Task: estimate the PBEsol result for rhombohedral BiInCs₂I₆ (R3, No. 146).
Answer: m_h* (harmonic average over directions) 0.049 m_e

Task: estimate the r2SCAN result for rhombohedral TaLaBa₂O₆ (R3̄, No. 148) ((112̄0) biaxial strain, ε = -0.5%) (remark: doubtful: the cells may differ in a second way, such as a distortion that only some of them made, so their differences needn't come from the stated change).
Answer: m_h* (harmonic average over directions) 1.650 m_e, energy difference ΔE with respect to the unstrained lattice 0.258 meV/atom and mean in-plane normal stress in the tension-positive convention -0.745 GPa

Q: What does GLLB-SC give for rhombohedral CBrAs (R3m, No. 160) ((0001) biaxial strain, ε = -0.5%)?
A: The m_h* (harmonic average over directions) is 1.474 m_e.

Q: What does rev-vdW-DF2 give for monoclinic C₆H₄ClNO (P2₁, No. 4) (+2% biaxial strain in (100), no Poisson relaxation) (remark: doubtful)?
A: The m_h* (harmonic average over directions) is 3.293 m_e.